According to r2SCAN, an O atom (bonded to 1 In, 1 Ga and 1 Zn; 3.94 Å from the defect) at an O vacancy (charge +2; the missing O was bonded to 1 In and 2 Zn; nearest metals Zn at 2.2 Å, In at 2.4 Å, Zn at 3.0 Å, Ga at 3.1 Å and Ga at 3.2 Å) in a-InGaZnO$_{4}$ (low density, 5.24 g/cc) (remark: not checked against measurements; a learned potential made the glass; without the cell's charged background, about 0.2 eV higher per unit of positive charge; with the core hole its sign may differ) has an O 1s XPS binding energy shift (initial-state approximation) referenced to the mean of all O sites in the defect-free film of -0.11 eV and a ΔE$_{B}$(O 1s, initial state) with respect to the same site in the defect-free cell of -0.17 eV.